HSE06 hybrid DFT gives a neutral In-on-Al antisite (site 2 of 4) in InAl4P4As (space group R3m) (40-atom cell, from the pure elements) (remark: doubtful: it includes the strain energy of another functional's geometry) a ΔEf of 0.81 eV.
LDA+SOC predicts that HfAuAl (space group #187) has an electronic DOS in a window of about ±0.2 eV centered on the Fermi energy of 0.535 states/eV per atom and a mean Fermi speed of 4.616 10⁵ m/s.